crystal	symmetry	case	method	calculated widest gap near the Fermi level [eV]	calculated gap between filled and empty levels [eV]
SrInP	P3m1	Zn incorporated on the In sublattice, 1 in 9	mBEEF	0.341	0.000